orthorhombic BiAl₃O₆ in Cmc2₁, No. 36 was studied in r²SCAN+rVV10, where its enthalpy of formation equals -2.85 eV atom⁻¹.

Within DFT-r2SCAN, the molybdenum chromium carbide Mo<sub>3</sub>CrC<sub>3</sub> in Amm2, #38 is found to have an enthalpy of formation of -0.01 eV atom⁻¹.

the manganese phosphide Mn<sub>3</sub>P<sub>2</sub> in Cmcm, #63 was studied in r²SCAN+rVV10, where its enthalpy of formation equals -0.48 eV atom⁻¹.

Within DFT-r2SCAN, CaMn4Fe3O12 in Im-3 is found to have an enthalpy of formation of -1.99 eV atom⁻¹.

Within r²SCAN+rVV10, Si<sub>3</sub>PCl in Pmn2<sub>1</sub>, #31 is found to have an enthalpy of formation of -0.40 eV atom⁻¹.

FeCoB in Fmmm was studied in DFT-PBEsol, where its enthalpy of formation equals -0.34 eV atom⁻¹.

Within r²SCAN+rVV10, Cu<sub>5</sub>TeS<sub>4</sub> in I-4m2, #119 is found to have an enthalpy of formation of -0.23 eV atom⁻¹.

Within DFT-r2SCAN, Nb3Fe3B in Fd-3m is found to have an enthalpy of formation of -0.16 eV atom⁻¹.

HfWO4 in P-421m was studied in DFT-r2SCAN, where its enthalpy of formation equals -2.90 eV atom⁻¹.

Within DFT-r2SCAN, BeThN2 in I-42d is found to have an enthalpy of formation of -1.13 eV atom⁻¹.

the indium tungsten oxide InWO<sub>3</sub> in C2/m, #12 was studied in DFT-r2SCAN, where its enthalpy of formation equals -1.86 eV atom⁻¹.

Within DFT-PBEsol, the copper antimonide Cu<sub>3</sub>Sb<sub>2</sub> in Pnma, #62 is found to have an enthalpy of formation of 0.01 eV atom⁻¹.

Within r²SCAN+rVV10, the tantalum nickel tungsten telluride Ta<sub>3</sub>Ni<sub>4</sub>WTe<sub>4</sub> in P2/m, #10 is found to have an enthalpy of formation of -0.30 eV atom⁻¹.

Within r²SCAN+rVV10, the indium antimonide InSb in P4<sub>2</sub>/mnm, #136 (spin-unpolarized) is found to have an enthalpy of formation of -0.12 eV atom⁻¹. Experiment gives InSb (zincblende, F-43m) a formation enthalpy of -30.5 kJ/mol (300 K).

La<sub>2</sub>SiO<sub>4</sub> in P-1, #2 was studied in DFT-r2SCAN, where its enthalpy of formation equals -3.34 eV atom⁻¹.

Within DFT-r2SCAN, PdSc2O4 in P-1 is found to have an enthalpy of formation of -2.79 eV atom⁻¹.

LiSr<sub>4</sub>CuNi<sub>2</sub>N<sub>4</sub> in Cmmm, #65 (spin-unpolarized) was studied in DFT-r2SCAN, where its enthalpy of formation equals -0.56 eV atom⁻¹.

Within r²SCAN+U, the calcium titanium oxide Ca<sub>4</sub>TiO<sub>5</sub> in R-3, #148 is found to have an enthalpy of formation of -3.11 eV atom⁻¹.

Within DFT-r2SCAN, the lead molybdenum oxide PbMoO<sub>4</sub> in P-1, #2 is found to have an enthalpy of formation of -1.91 eV atom⁻¹. Experiment gives PbMoO4 (wulfenite, I41/a) a formation enthalpy of -1051.9 kJ/mol (298.15 K).

Within DFT-r2SCAN, Li<sub>6</sub>O<sub>2</sub>(O<sub>2</sub>) in P3m1, #156 is found to have an enthalpy of formation of -1.74 eV atom⁻¹.

the mercury zinc arsenide HgZnAs<sub>4</sub> in P1, #1 was studied in r²SCAN+rVV10, where its enthalpy of formation equals -0.06 eV atom⁻¹.

Within r²SCAN+rVV10, Ta3Al3Bi4 in C2/m is found to have an enthalpy of formation of -0.09 eV atom⁻¹.

BAsO<sub>3</sub> in P-1, #2 was studied in r²SCAN+rVV10, where its enthalpy of formation equals -1.84 eV atom⁻¹.

the barium nickel indium oxide BaNiInO<sub>4</sub> in P-1, #2 was studied in r²SCAN+U, where its enthalpy of formation equals -1.91 eV atom⁻¹.

Y<sub>4</sub>C<sub>2</sub>SBrCl in P6<sub>3</sub>mc, #186 was studied in DFT-r2SCAN, where its enthalpy of formation equals -1.60 eV atom⁻¹.

the niobium vanadium oxide NbV<sub>2</sub>O<sub>6</sub> in P2<sub>1</sub>, #4 was studied in r²SCAN+U, where its enthalpy of formation equals -2.71 eV atom⁻¹.

Within r²SCAN+rVV10, Cu<sub>3</sub>BO<sub>3</sub> in C2/m, #12 is found to have an enthalpy of formation of -1.12 eV atom⁻¹.

the strontium yttrium antimonide Sr<sub>3</sub>YSb<sub>3</sub> in P2<sub>1</sub>/m, #11 (spin-unpolarized) was studied in DFT-r2SCAN, where its enthalpy of formation equals -1.22 eV atom⁻¹.

Within r²SCAN+rVV10, Zn4InP5 in P-1 is found to have an enthalpy of formation of -0.25 eV atom⁻¹.

Within r²SCAN+rVV10, ZnRh2SiS6 in Cm is found to have an enthalpy of formation of -0.75 eV atom⁻¹.

Ag3Ga2P3 in C2/m was studied in r²SCAN+rVV10, where its enthalpy of formation equals -0.18 eV atom⁻¹.

TaOsIr in Cmcm was studied in DFT-r2SCAN, where its enthalpy of formation equals -0.34 eV atom⁻¹.